DFT results

Fe2Pt2CoNi2 [C2/m] by PET-OMat-S (machine-learned potential) → cell volume per atom 12.0 Å³/atom
Ba3SeO6 [R-3, rhombohedral] by HSE06 → a-axis length 6.116 Å, c-axis lattice parameter 14.53 Å, calculated density 6.211 g/cc, mean nearest-neighbour distance 2.073 Å
ordered NbSn1.5Ge0.5 [Fdd2, orthorhombic], under uniaxial strain of +2.4% in the [001] direction, other dimensions fixed by HSE06 → density of states within about 0.4 eV of the Fermi energy 0.425 states/eV per atom
Al3Y3AgCuZn [P-6, hexagonal] by PET-OMat-S (machine-learned potential) → Hill shear modulus 36.93 GPa, modulus of elasticity (Hill average) 95.37 GPa, C11 115.5 GPa, C12 41.61 GPa, C13 67.63 GPa, C33 102.1 GPa
ScFe2CoC [P4/mmm, tetragonal] by GGA-PBEsol (remark: without LO-TO splitting) → top zone-centre optical mode 665 cm^-1
NiPd2Co [I4/mmm, tetragonal] by GGA-PBEsol → calculated density 10.86 g/cc, mean nearest-neighbour distance 2.599 Å, a-axis length 3.741 Å, c-axis lattice parameter 7.221 Å, mean distance d_avg of the 12 nearest atoms from the Ni site 2.615 Å
Na2InBiCl6 [R3] by r²SCAN → mh* (harmonic average over directions) 1.895 mₑ
Gd2Ag2In [P4/mbm, tetragonal], lattice parameters set to Gd2Ni2In values by HSE06 → total magnetic moment per atom 3.01 μB/atom